Simulation summary

AgAlSiS4 (I-4) was studied in GGA-PBEsol, where its bulk modulus equals 42 GPa. SiP (silicon phosphide) (No. 164) ((0001) biaxial strain, ε = +1%) was studied in DFT-LDA, where its energy relative to the unstrained cell equals 2.161 meV/atom and its mean in-plane stress, positive in tension equals 1.782 GPa. Within r2SCAN meta-GGA, Zn2Ge2PAs3 (No. 5) (remark: doubtful) is found to have a static permittivity of 14.2. SrBePH (No. 156) (using the CaBePH cell parameters) was studied in HSE06 hybrid DFT, where its computed band gap equals 1.95 eV. Within DFT-LDA, CsBiF4 (No. 123) is found to have a shear modulus (Hill average) of 27.69 GPa, a Young's modulus (Hill average) of 73.66 GPa, an elastic constant C11 of 122.6 GPa, an elastic constant C12 of 47.74 GPa and an elastic constant C13 of 46.97 GPa. InScO2 (R-3m) was studied in optB86b-vdW, where its volume equals 15.4 Å³ per atom. La2FeZnO6 (No. 148) (external pressure of 15 GPa) was studied in HSE06 hybrid DFT (remark: doubtful), where its computed band gap equals 2.98 eV. Pb3CdSSe3 (No. 44) was studied in rVV10, where its computed band gap equals 0.77 eV. W4GaC2As (P-6m2) was studied in HSE06 hybrid DFT (remark: doubtful: it includes the strain energy of another functional's geometry), where its energy of formation equals 0.17 eV per atom. sphalerite-type cadmium telluride (shear strain of +1.5% between the [001] and [110] directions) was studied in GGA-PBEsol, where its energy relative to the unstrained cell equals 0.476 meV/atom and its shear stress equals 0.298 GPa. Within TM, TiRu2RhAl2 (No. 65) (remark: doubtful: it includes the strain energy of another functional's geometry) is found to have an energy of formation of -0.85 eV per atom. CaCl2 (calcium chloride) (No. 166) was studied in rev-vdW-DF2, where its lowest optical phonon at the zone centre (negative if imaginary) equals 165.9 cm⁻¹, its mean lattice thermal conductivity at 300 K equals 3.382 W/(m K) and its mean lattice thermal conductivity at 300 K with a single isotope of each element equals 3.418 W/(m K). When CaCl2 (Pnnm) is measured, the thermal conductivity is 0.04 W/(cm K). Within r2SCAN+rVV10, AuCoSe2 (No. 194) (remark: doubtful: it includes the strain energy of another functional's geometry) is found to have an energy of formation of -0.26 eV per atom. Ru2AuAl3 (No. 123) (using the Ru2CuAl3 cell parameters) was studied in r2SCAN meta-GGA, where its resistivity from phonons at 300 K (in the basal plane) equals 4.732 μΩ cm, its resistivity from phonons at 300 K (along c) equals 6.714 μΩ cm and its electrons' mean free path at 300 K equals 32.13 nm. Within SOGGA, AlMoPt6 (No. 123) is found to have an energy of formation of -0.46 eV per atom. S (P3221) (+1.5% uniaxial strain along [0001], other dimensions held) was studied in PET-OMat-S+D3(BJ) (machine-learned potential) (remark: doubtful: it relaxed to a cell whose proportions differ from the given one's by over 8%), where its lowest optical phonon at the zone centre (negative if imaginary) equals 38.05 cm⁻¹. Within PET-OMat-S (machine-learned potential), Na3Ag3Sb2 (No. 166) is found to have an elastic constant C44 of 5.84 GPa, a Poisson's ratio (Hill average) of 0.363, a longitudinal speed of sound in a polycrystal of 2.728 km/s, a transverse speed of sound in a polycrystal of 1.266 km/s and an elastic Debye temperature of 142.7 K. Within r2SCAN meta-GGA, SrNiGa3 (No. 107) is found to have a lattice constant a of 4.297 Å, a lattice constant c of 10.36 Å, a density of 6.175 g/cm³ and a mean distance to the nearest neighbour of 2.569 Å. Within DFT-LDA, Ga2Al2AsSb3 (Cm) is found to have an energy of formation of -0.21 eV per atom. Within MS-B86bl, Bi2PS (No. 166) is found to have a density of states within about 0.2 eV of the Fermi level of 0.428 states/eV per atom and a mean Fermi velocity of 8.941 10⁵ m/s. La2NiZn (Amm2) was studied in SevenNet-l3i5 (machine-learned potential) (remark: doubtful: it relaxed to a cell whose proportions differ from the given one's by over 8%), where its lowest optical phonon at the zone centre (negative if imaginary) equals 42.54 cm⁻¹. MgIrP (P-6m2) was studied in GGA-PBEsol, where its resistivity times mean free path, ρλ (in the basal plane) equals 7.777 10⁻¹⁶ Ω m², its resistivity times mean free path, ρλ (along c) equals 15.67 10⁻¹⁶ Ω m², its Poisson's ratio (Hill average) equals 0.372, its longitudinal speed of sound in a polycrystal equals 4.443 km/s, its transverse speed of sound in a polycrystal equals 2.008 km/s and its elastic Debye temperature equals 264.9 K. Within HSE06 hybrid DFT, Sn2Si3C3 (No. 6) (+1% (100) biaxial strain, out-of-plane dimension fixed) is found to have a density of states within about 0.2 eV of the Fermi level of 0.158 states/eV per atom, an energy relative to the unstrained cell of 2.315 meV/atom and a mean in-plane stress, positive in tension of 2.414 GPa. Within GGA-PBEsol, Ni2C (No. 140) is found to have a volume of 8.4 Å³ per atom.